{"compound": "gas-phase ion-pair formation e⁻ + AlMe(OEt) → AlMe⁺ + OEt⁻ + e⁻", "method": "CCSD(T)//ωB97X-D3(BJ)", "remark": "not checked against measurements", "thermochemical threshold energy at 0 K [eV]": 9.56}
{"compound": "the gas-phase dissociative ionization e⁻ + HfCp2Me2 → HfCpMe2 + Cp⁺ + 2 e⁻", "method": "r2SCAN-D4//ωB97X-D3(BJ)", "remark": "not checked against measurements", "thermochemical threshold energy at 0 K [eV]": 12.45}
{"compound": "the gas-phase dissociative electron attachment e⁻ + MeCN → CH2CN + H⁻", "system": "parent molecule: acetonitrile", "method": "B2GP-PLYP-D3(BJ)//ωB97X-D3(BJ)", "remark": "not checked against measurements", "thermochemical threshold energy at 0 K [eV]": 3.53}
{"compound": "gas-phase ion-pair formation e⁻ + ZrCp(OH)3 → Zr(OH)3⁺ + Cp⁻ + e⁻", "method": "PBE0-D3(BJ)//ωB97X-D3(BJ)", "remark": "not checked against measurements", "thermochemical threshold energy at 0 K [eV]": 8.45}
{"compound": "CHF2CF2CF2 + H⁻ channel of DEA to gaseous CHF2CF2CHF2", "system": "parent molecule: 1,1,2,2,3,3-hexafluoropropane", "method": "ωB97M-V//ωB97X-D3(BJ)", "remark": "not checked against measurements", "thermochemical threshold energy at 0 K [eV]": 3.59}
{"compound": "the gas-phase dissociative ionization e⁻ + SbMe2 → SbMe + CH3⁺ + 2 e⁻", "method": "B2GP-PLYP-D3(BJ)//ωB97X-D3(BJ)", "remark": "not checked against measurements", "thermochemical threshold energy at 0 K [eV]": 11.98}
{"compound": "the gas-phase dissociative ionization e⁻ + Ga(NH2)2 → Ga(NH2)⁺ + NH2 + 2 e⁻", "method": "r2SCAN-D4//ωB97X-D3(BJ)", "remark": "not checked against measurements", "thermochemical threshold energy at 0 K [eV]": 10.20}
{"compound": "the gas-phase dissociative ionization e⁻ + HfCl3(NCO) → HfCl2(NCO) + Cl⁺ + 2 e⁻", "method": "ωB97M-V//ωB97X-D3(BJ)", "remark": "not checked against measurements", "thermochemical threshold energy at 0 K [eV]": 18.26}
{"compound": "dissociative ionization of gas-phase AsH2(NCO) by electron impact to give AsH(NCO)⁺ + H + 2e⁻", "method": "r2SCAN-D4//ωB97X-D3(BJ)", "remark": "not checked against measurements", "thermochemical threshold energy at 0 K [eV]": 11.49}
{"compound": "the gas-phase ion-pair formation e⁻ + c-C4HF7 → C4HF6⁺ (SMILES F[C]1C(F)C(F)(F)C1(F)F) + F⁻ + e⁻", "system": "parent molecule: heptafluorocyclobutane", "method": "r2SCAN-D4//ωB97X-D3(BJ)", "remark": "not checked against measurements", "thermochemical threshold energy at 0 K [eV]": 10.96}
{"compound": "dissociative electron ionisation of an isolated ZrF4(CO) molecule into ZrF4⁺, neutral CO and 2 outgoing electrons", "method": "PBE0-D3(BJ)//ωB97X-D3(BJ)", "remark": "not checked against measurements", "thermochemical threshold energy at 0 K [eV]": 13.92}
{"compound": "gas-phase dissociative ionization e⁻ + V(NEtMe)3 → V(NEtMe)2 + NEtMe⁺ (rearranged) + 2 e⁻", "method": "B2GP-PLYP-D3(BJ)//ωB97X-D3(BJ)", "remark": "not checked against measurements", "thermochemical threshold energy at 0 K [eV]": 8.37}
{"compound": "gas-phase dissociative ionization e⁻ + CuF(vtms) → CuF⁺ + SiMe3(vinyl) + 2 e⁻", "system": "vtms: vinyltrimethylsilane", "method": "ωB97M-V//ωB97X-D3(BJ)", "remark": "not checked against measurements", "thermochemical threshold energy at 0 K [eV]": 12.26}
{"compound": "the gas-phase dissociative electron attachment e⁻ + EtCpH → EtCp⁻ + H", "system": "parent molecule: 1-ethylcyclopentadiene", "method": "r2SCAN-D4//ωB97X-D3(BJ)", "remark": "not checked against measurements", "thermochemical threshold energy at 0 K [eV]": 1.63}
{"compound": "gas-phase dissociative electron attachment e⁻ + ZnF(acac) → Zn(acac)⁻ + F", "system": "acac: acetylacetonato", "method": "B2GP-PLYP-D3(BJ)//ωB97X-D3(BJ)", "remark": "not checked against measurements", "thermochemical threshold energy at 0 K [eV]": 3.97}
{"compound": "EI fragmentation of gaseous Ta(OH) to Ta⁺ (Ta(OH) + e⁻ → Ta⁺ + OH + 2e⁻)", "method": "PBE0-D3(BJ)//ωB97X-D3(BJ)", "remark": "not checked against measurements; an atom's spin-orbit lowering may be too small", "thermochemical threshold energy at 0 K [eV]": 12.10}